First-principles data

compound, system, functional, remark, result
F_O substitutional defect at the 180° DW on (21-30) in wz-ZnO, "IDB* domain wall, kink-to-kink distance 2½ cells, step carried by the kinks already present, charge state q = +1, planar defect density of 1 per 89 Å² of wall", LDA on r2SCAN+rVV10 geometries, "not checked against measurements; uncorrected for its images' field, which can attract the wall", "E_bind (defect–wall, positive when attractive) 0.157 eV; magnitude of the energy change of the defect from one domain to the other 0.001 eV"
180° domain wall on (010) in ferroelectric orthorhombic Pca2_1 Hf0.5Zr0.5O2 with N substituted for O at the wall, "with the tetragonal pattern kept and the polar layers in register, cations ordered in planes that alternate along c, at -1% biaxial strain across the polar axis, charge -1, defect at (0.25, 0.75, 0.25) of the non-polar parent's cell, 3-fold O site, one defect per 53 Å² of wall", HSE06 on r2SCAN+rVV10 geometries, "not checked against measurements; the wall slides freely from some places; the wall is held partway through a step, so it depends on the defects' spacing; uncorrected for its images' field, which can attract the wall", "E_bind (defect–wall, positive when attractive) 0.370 eV"
Ba_Al substitutional defect at the 180° DW on (11-20) in wz-AlN, "IDB in the armchair configuration, defect charge q = -1, DW area of 107 Å² per defect", LDA on r2SCAN+rVV10 geometries, "not checked against measurements; a deeper place may be missing; uncorrected for its images' field, which can attract the wall", "E_bind (defect–wall, positive when attractive) 0.065 eV"
vacant O site at the 180° domain wall lying in the (100) plane of the polar o-phase (Pca2₁) of HfO2, "wall without tetragonal-mode reversal or polar-layer shift, one q = +1 defect per 51 Å² of wall, located at (0.25, 0.75, 0.25) in the non-polar parent cell, 3-fold O site", r2SCAN on r2SCAN+rVV10 geometries, "not checked against measurements; the wall slides freely from some places; the fixed cell favours places midway through a step; uncorrected for its images' field, which can attract the wall", "E_bind (defect–wall, positive when attractive) 0.211 eV"